Simulation summary

At the PBEsol level, CaWSe2O2 [I41] shows a crystallographic density D_x of 5.868 g/cm3, a mean nearest-neighbour distance of 2.129 Å, a cell length a of 6.138 Å, a c of 12.44 Å, an average O nearest-neighbor distance of 1.787 Å and an average Se nearest-neighbor distance of 2.560 Å.
According to vdW-DF-cx, LiMgLaPd2 [I-4m2] has a ΔH_f of -0.58 eV atom⁻¹.
At the HSE06 level, TaIrTiAl [F-43m] (remark: not the ground state; without LO-TO splitting) shows an ω_max(Γ) of 322 1/cm.
According to r²SCAN, Pt2Ge [P63/mmc] has an electronic DOS in a window of about ±0.2 eV centered on the Fermi energy of 0.437 states/eV per atom.
According to LDA, Y2CuAgSn [Amm2] has a ΔH_f of -0.51 eV atom⁻¹.
According to HSE06, SrCa2Al [P4/mmm] has a calculated energy gap of 0.00 eV.
According to vdW-DF2, Cd2Hg2Se3Te [Pm] has a volume of 34.9 Å³ per atom.
At the PBEsol level, LiAlS2 [I-42d] shows an effective mass of electrons of 0.43 m0.